Computed values

Fe7Ni3 in C2/m was studied in PBEsol, where its DOS within ~0.2 eV of E_F equals 1.202 states/eV per atom, its degree of spin polarisation around E_F equals -7.11 % and its maximum spin magnetic moment on a single atom equals 2.328 Bohr magnetons. Within HSE06, rhombohedral TiGaBr₆ in R3̄, No. 148 is found to have a DOS within ~0.2 eV of E_F of 0.229 states/eV per atom.